Simulation summary

formula & space group & method & result \\
\hline
Ni11Ge3Si3 & P-62m & r2SCAN & density 8.17 g/cm³; ΔE vs. competing phases 45 meV/atom; E$_{coh}$ per atom 4.88 eV per atom; electronic density of states at the Fermi level N(E$_{F}$) 0.60 per eV per atom \\
Zr3Ni6Al2 & Im-3m & r2SCAN & magnetic moment 0.0 μ_B/atom \\
triclinic Ca4 Ni3 O28 P8 Sc1 & P1 & r2SCAN+U & density 3.55 g/cm³; ΔE vs. competing phases 43 meV/atom \\
cubic perovskite strontium chromite & - & r2SCAN & elongation of the Wulff polyhedron 1; ECS flatness 1; largest {hkl} Wulff area fraction 100 %; average surface energy γ$_{avg}$ of the Wulff particle 0.76 J/m²; energy of formation for a particle 5 nanometres in size -2.611 eV per atom; sphericity (Wulff construction) 0.95 \\
orthorhombic O4 Rh1 Ta1 & Cmmm & r2SCAN & computed electronic band gap 0.0 eV \\
orthorhombic Al1 Ca3 Ge2 & Pnma & r2SCAN & formation enthalpy -0.6 eV per atom \\
tetragonal Ni4 Ta2 W3 & I4mm & r2SCAN & formation enthalpy -0.1 eV per atom \\
hexagonal InGaO$_{3}$ & - & HSE06 with spin-orbit coupling where it matters, over all directions & effective mass of electrons 0.24 m_0 \\